According to r2SCAN+rVV10, an N atom (bonded to N, and to N of the surface) of intact adsorbed N2O on bare GaN (10-10) substrate (θ = 1.01 nm⁻²) has a nitrogen–nitrogen bond length of 1.24 Å, a N–N bond length to the surface of 1.45 Å and a height along the surface normal, measured from the adsorbate-free slab's topmost heavy atom of 1.3 Å.
According to transition-state theory with Eckart tunneling on PW6B95-D3(BJ)//ωB97X-D3(BJ), the gas-phase proton-transfer reaction BBr2F + HF → BBrF2 + HBr (remark: the same calculation in ωB97M-V missed its lab check on rates) has a decadic logarithm of the reaction rate constant in cm³ per molecule per second at 100 °C in the high-pressure limit of -19.4, a decadic logarithm of the reaction rate constant in cm³ per molecule per second at 200 °C in the high-pressure limit of -18.1, a decadic logarithm of the reaction rate constant in cm³ per molecule per second at 300 °C in the high-pressure limit of -17.1 and a decadic logarithm of the reaction rate constant in cm³ per molecule per second at 400 °C in the high-pressure limit of -16.4.
According to RPBE, Zr substituting for Al at the Σ3 (111)[1-10] symmetric tilt grain boundary in RhAl with the CsCl structure (areal solute density 1/0.61 nm⁻²) (remark: not checked against measurements) has an E_seg at the most stable segregation site, relative to a substitutional site in bulk RhAl (negative if bound) of -0.28 eV.
At the ωB97M-V/SMD//B3LYP-D4 level, the attack of the HO2⁻ anion on the Si-N bond of the silicon nitride model cluster Si(NHSiH3)(NH2)2-NH2 in aqueous solution, cleaving it with the O-O bond of the anion preserved (3 additional explicit H₂O, etchant at 1 mol L⁻¹, associative reaction path) (remark: this method missed its lab check) shows a ΔE_elec of the product complex vs. separated reactants of -75.9 kJ mol⁻¹.
At the DFT (r2SCAN) level, an O atom (bonded to 3 In; to 3 In and 1 Zn without the defect; 3.10 Å from the defect) at interstitial H (charge +1; as a hydroxyl; nearest metals Zn at 2.3 Å, In at 2.5 Å, In at 2.5 Å, In at 2.7 Å and In at 2.8 Å) in amorphous In-Zn oxide (In:Zn = 1:3) (remark: not checked against measurements; a learned potential made the glass; without the cell's charged background, about 0.2 eV higher per unit of positive charge; with the core hole its sign may differ) shows an initial-state O 1s binding energy relative to the average for oxygen in the defect-free film of -0.31 eV and an O 1s BE shift (initial state only, same atom, defective minus pristine) of 0.15 eV.
According to TASK on r2SCAN geometries, Zn2SnO4 (P4122) with 6.25% of the Zn sites occupied by Ga (1.5×10²¹ cm⁻³) (dopants: neutral and periodic, site neighbors: 6 O, lattice: undoped r2SCAN, site symmetry: 2, SOC: off) (remark: the same calculation in HSE06 missed its lab check; another form is close in energy, and other methods may prefer it) has a calculated ΔEg on doping (host-like band edges) of -0.079 eV.
According to B3LYP-D4/C-PCM, the second transition state in the aqueous cleavage of the Si-O bond of Si(OH)3-OSi(CH3)3 (a cluster model of a silylated oxide or low-k film) by HF (3 further explicit waters, etchant at 1 mol/L, associative path; at this point: H transfer) has a d(Si–O) for the bond to the leaving group of 1.796 Å and an unsigned wavenumber of the imaginary mode of 616 1/cm.
At the PBEsol on HSE06 geometries level, an O vacancy with added 2 F (charge +2; 0.3 Å into the orthorhombic Hf0.5Zr0.5O2 from the interface; nearest its centre are F at 1.3 Å, Hf at 1.3 Å and O at 1.7 Å) in a stack of orthorhombic Hf0.5Zr0.5O2(100)/amorphous SiO2 stack (remark: atoms' shifts narrowly missed their lab check; one small model of the interface; the alloy is an ordered stand-in; the defect has rebonded away from its first site) shows an initial-state O 1s core-electron binding energy shift (ΔCEBE) induced by the defect on one atom lying 5.1 Å from its centre, the higher in value of 2 classes at that radius of 0.41 eV.
At the BEEF-vdW on rescaled rev-vdW-DF2 geometries level, inward diffusion of N at the Mo(111) surface (the most weakly bound atom of an adsorbed layer of 9.7 N atoms/nm² (5 per cell), with the others left on the surface, from its most stable site on the surface to that up to 2.15 Å deep) (remark: not checked against measurements; the layer reconstructs the surface, and other reconstructions may be lower; a whole plane shifted sideways, so it may depend on the slab's size; the saddle leads to a state with another adatom moved) shows an overall activation barrier Ea (not ZPE-corrected) of 2.16 eV.
According to PBE0-D3(BJ) on r2SCAN+rVV10 geometries, the reaction In-O + NH3 → In-NH2 + H-O of one molecule with one In-O bond in amorphous phase of In2O3 (one 2.21 Å bond, chosen for its low-lying saddle point, between the attacked In (bonded to 5 O) and the leaving O (bonded to 4 In, at 86°, 94° and 146° to the bond)) (remark: not checked against measurements; a learned potential made the glass; other bonds change too; the search is unsure in glasses with a metal; counted from a lower form of the glass) has a pre-reaction complex (PRC) formation energy from the free gas molecule and the empty glass host of 0.19 eV.
According to DFT (PBEsol), B randomly substituted for Si in cubic Co1 Si1 (P2_13) (6.2 per 100 lattice sites, i.e. 12% of the Si sublattice, ferromagnetic initialization) has a typical nearest-neighbour B–B separation of 3.14 Å, a typical distance d(B–Si) to the closest Si atom of 2.60 Å, a typical distance d(B–Co) to the closest Co atom of 2.14 Å, a typical nearest-neighbour Si–Si separation of 2.65 Å, a typical distance d(Si–Co) to the closest Co atom of 2.26 Å and a typical nearest-neighbour Co–Co separation of 2.60 Å.
According to r2SCAN on r2SCAN+rVV10 geometries, a Si atom (bonded to 4 C) of intact adsorbed SiMe4 on clean monoclinic HfO2(001) surface (θ = 0.95 nm⁻²) (remark: the surface is metastable, as it has a lower form) has a ground-state QTAIM charge of Si of 2.78 e, a Q_Bader of Si (final state, incl. core-hole charge) of 1.83 e and a Bader electron gain ΔN of the adsorbate in response to core ionization (overestimates the transferred charge) of 0.10.
At the r2SCAN on HSE06 geometries level, O on N's site next to Sc on Al's site in wurtzite AlN (P63mc) (charge 0, spin 1/2, about C1 symmetry, nucleus: N with 4 Al at 1.87 to 1.90 Å, 3.57 Å from the atom with the most spin) (remark: the sign means little, as η is near 1) shows a ¹⁴N nuclear quadrupole coupling constant of -0.17 MHz.
According to hybrid DFT (HSE06), Hf on Ga's site next to Li on Ga's site in beta-Ga2O3 (C2/m) (charge 0, spin 1/2, on the Ga site with 6 O at a mean 2.00 Å and the Ga site with 6 O at a mean 2.00 Å, about C1 symmetry) has a total net spin on gallium atoms of -0.01 electrons, a total net spin on hafnium atoms of 0.00 electrons, a total net spin on lithium atoms of 0.00 electrons and a total net spin on oxygen atoms of 1.01 electrons.
According to DFT (PBEsol), yttrium-doped ZrO2 in the polar Pca2_1 phase, Y on 12.5% of cation sites with compensating V_O on 3.12% of O sites (biaxially strained (-2%) (001) film, one Zr28Y4O62 special quasi-random supercell, monodomain state, direction 1 the long axis and direction 3 the polar axis, with P measured from fluorite) (remark: not checked against measurements; a more distorted form of the stress-free polar phase is lower; linear only in small strains; functionals disagree widely) has a d33,f (clamped film, out-of-plane) of 1.72 pm/V.
At the rev-vdW-DF2//r2SCAN+rVV10 level, the reaction AsH3(g) + Cl* → AsH2* + HCl(g) (exchange with a surface group; the two bonds swap partners) at a surface Ge atom on Cl-covered Ge(001)-2×1 (2.56 nm² cell) (remark: not checked against measurements) shows a binding energy before reaction (negative if bound) of -0.13 eV, a reaction energy with both reactants and products at infinite separation of -0.09 eV, a reaction energy to the adsorbed product state, referenced to the separated reactants, before desorption of -0.13 eV and a desorption energy of the gas-phase product of 0.04 eV.
According to ωB97X-D3(BJ), the protonolysis channel of the gas-phase ZrF4 + (CH3)3CNH2 reaction leading to Zr((CH3)3CNH)F3 + HF has a d(Zr-F) for the reacting bond of reactant 1 of 1.90 Å, a Mayer bond order of the first reactant's reacting zirconium–fluorine bond of 0.92, a Hirshfeld charge of Zr in the first reactant of 1.06 e, a length of the reacting H–N bond in the second reactant of 1.02 Å and a MBO of the reacting H–N bond in reactant 2 of 0.99.
According to PBEsol on r2SCAN+rVV10 geometries, a slab model of the monoclinic Hf0.5Zr0.5O2 (-111) surface (P21/c, free-standing, 6 cation layers) (Hf and Zr in alternate planes, bare, doped with 2 Ga for Hf and 1 O vacancy per 44 Å² cell, dopants in the middle layers) (remark: not checked against measurements) has a Ga incorporation energy per Ga (β-Ga2O3 in, monoclinic HfO2 out) of 1.217 eV per Ga and an absolute difference in vacuum-level step between the doped and undoped films of 0.12 eV.
According to r2SCAN molecular dynamics, a recoiling Sb atom in AlSb (F-43m) (bonded to 4 Al, 144-atom cell at 0 K, kicked along [-0.2 -1 -0.57], 29° from pointing at a bonded neighbour, on a line that passes 1.3 Å from the Al atom 2.3 Å ahead, one trajectory after a recoil of 17.2 eV) has a number of aluminum vacancies remaining of 1, a number of antimony vacancies remaining of 0.00, a number of surviving interstitials, off-site atoms and antisites of 1, a number of same-species replacements of 0.00 and a final PKA displacement of 0.3 Å.
According to r2SCAN molecular dynamics, one impact of a neutral 50 eV Ar atom on clean Si(100)-p(2×2) (buckled dimers) + 13.5 F/nm² (normally incident, offset 0.1 Å from the centre of the widest interatomic gap at the top, straight-line path 1.44 Å from the F 0.5 Å below the top and 0.89 Å from the Si 3.5 Å below the top, Ts = 0 K, depth positive into the host from its highest atom, negative above) (remark: one trajectory, not a mean) has a distance from the impinging particle to its closest neighbor after 26.8 fs of simulation time of 2.06 Å, a distance from the impinging particle to its closest neighbor after 31.4 fs of simulation time of 2.06 Å, a distance from the impinging particle to its closest neighbor after 39 fs of simulation time of 1.41 Å, a distance from the impinging particle to its closest neighbor after 95.3 fs of simulation time of 3.07 Å, a distance from the impinging particle to its closest neighbor after 221.3 fs of simulation time of 2.13 Å and a distance from the impinging particle to its closest neighbor after 347.3 fs of simulation time of 2.87 Å.
At the r2SCAN with a full core hole level, an O atom (of a hydroxyl; neighbours Zn at 1.99 Å (which has 4 O), Zn at 2.15 Å (4 O), Zn at 2.18 Å (5 O); H at 0.997 Å; 1.0 Å from the defect) at interstitial H (charge +1; as a hydroxyl; nearest metals Zn at 2.2 Å, Zn at 2.4 Å, Zn at 2.6 Å, Zn at 2.7 Å and In at 2.8 Å) in amorphous ternary oxide containing indium and zinc in a mole ratio of 1 to 5 (1 eV smearing, energy calibration from the experimental ZnO peak position) (remark: not checked against measurements; a learned potential made the glass) shows an O K-edge XAS peak cross-section (1st of 2 peaks) of 1.47 Mb and an O K-edge XAS intensity at the top of peak 2 of 2 (as a cross section) of 1.19 Mb.
According to HSE06-D3(BJ)//r2SCAN+rVV10, the reaction Al(C2H5)* + F* + C2H6(g) → Al(C2H5)2* + HF(g) at a top Al atom (originally bonded to 6 F) on α-AlF3(01-12), six-coordinated site (1.92 nm² slab cell) (remark: not checked against measurements; a state may be metastable) has a ligand-uptake reaction energy of 3.27 eV.
At the TASK on r2SCAN geometries level, the 4H polytype of SiC (P6₃mc) with beryllium substituted for 6.25% of its carbon atoms (3.0×10²¹ dopants per cm³) (ordered neutral k-site dopants, 4 Si neighbors, undoped-host lattice (r2SCAN), site sym. 3m, w/o SOC) (remark: not checked against measurements; another form is close in energy, and other methods may prefer it; the valence band edge is ill-defined) shows a calculated lowest min.-spin in-gap IB mean energy, E − E_VBM of 0.24 eV, a calculated lower band edge of the lowest impurity band in the minority-spin channel inside the gap, above the valence-band top of -0.63 eV, a calculated top of the lowest impurity band in the minority-spin channel in the band gap, measured from the valence band maximum of 1.00 eV, a degree of occupation of the lowest minority-spin impurity band in the forbidden gap of 100 %, a Be weight of the lowest minority-spin impurity band in the band gap of 25 % and a site-projected weight on the neighbors of Be (lowest in-gap impurity band, minority spin) of 34 %.
According to DD-r2SCAN, a copper atom occupying a hafnium lattice site in hafnon (HfSiO4) (net magnetization 4 μB (q = +1), 3 μB (q = 0)) (remark: the same atoms are lower as another defect; the spin is unsure; the carrier changes its orbital on the way; a real capture probably passes through an excited state; from an extrapolated curve; such barriers missed their lab check, and real ones can be far lower) has a hole capture barrier Eb (classical, CCD, initial charge state q = 0) of 0.00 eV.